Simulation summary

[r2SCAN ΔSCF on r2SCAN+rVV10 geometries] monoclinic HfO2(-111) fluorinated to 18.3 F atoms/nm², C atom (bonded to 3 H and Si; one of 3 alike) of intact adsorbed SiMe3Cl, surface coverage 0.76 nm⁻² (remark: its lab check passed, but had no case like this; the surface is metastable, as it has a lower form; a bond of the surface opens): C 1s BE (vs. E_vac of the adsorbate-free surface, one-point calibration to experiment) = 290.97 eV
[r2SCAN on HSE06 geometries] rutile TiO2, H_i-H_i pair, charge +1, spin 1/2, about C1 symmetry, nucleus: O with 3 Ti at 1.85 to 2.04 Å, 2.04 Å from the atom with the most spin (remark: this charge is never the stable one; in a test radical the isotropic part was over 25% off the all-electron value): isotropic hyperfine parameter a for ¹⁷O = 3.63 MHz, uniaxial hyperfine constant b of the oxygen-17 nucleus (A∥ = a + 2b) = -2.13 MHz